Computed values

With DFT (r2SCAN), we obtain for interstitial O in amorphous InGaZnO4 (cooled at 270 K/ps) (at a site where it rests at charge 0 as a peroxide ion, with O bonded to Ga at 2.10 Å, In at 2.19 Å, Ga at 2.28 Å, and O bonded to In at 2.22 Å, In at 2.24 Å) (remark: a learned potential made the glass; not checked against measurements, and a related check on crystals missed; one site in one model; includes a lasting rearrangement of the glass) a transition level above valence band (0/-2) of 0.44 eV.
Calculations on interstitial F at the (211) twin boundary in θ-CuAl2 (2.71 solute atoms per nm²) with r²SCAN + Landauer transport (remark: this method missed its lab check on pure metals' clean boundaries; may include another fault beside the boundary; may not be converged) yield a specific resistance added to the clean boundary's of 0.090 fΩ m², a specific resistance of 1.00 fΩ m², a mean electron reflection probability of 48.8 % and a Landauer conductance per area of 0.4867 ×10¹⁵ S/m².